DFT results

Formula & Symmetry & Case & Theory & Remark & Result \\
\hline
alpha-ThCl$_{4}$(1 0 0) & - & slab thickness = 6.4 Å & r²SCAN+D4 & doubtful: the cells may differ in a second way, such as a distortion that only some of them made, so their differences needn't come from the stated change & surface energy 0.20 J/m2 \\
BiTe$_{2}$ & C2/m, #12 & - & HSE06+D3(BJ) & - & computed max. energy gap near E$_{F}$ 0.789 eV; computed HOMO-LUMO gap 0.789 eV \\
TiSiC$_{2}$(11$\bar{2}$0) & P3m1, #156 & slab thickness = 9.7 Å & DFT (LDA) & - & computed minimum direct band gap 0.904 eV \\
In3AlGa3P2As5 & Cm & - & hybrid DFT (HSE06) & - & K$_{0}$ 69 GPa \\
Ti$_{2}$Te(1 1 0) & I4/mmm, #139 & slab thickness = 12.3 Å & DFT (r2SCAN) & - & work function Φ 3.57 eV \\
HfCoNiIn & F$\bar{4}$3m, #216 & nickel-site palladium (PdNi), 1 of 8 replaced & r²SCAN+rVV10 & - & energy of substitution -0.40 eV \\
Cs$_{3}$Rb$_{2}$CuBiSb & R3m, #160 & - & hybrid DFT (HSE06) & - & K$_{0}$ 13 GPa \\
SrGe$_{2}$I$_{3}$Br$_{3}$ & Cm, #8 & - & MS2 & doubtful: it includes the strain energy of another functional's geometry & heat of formation -1.01 eV atom⁻¹ \\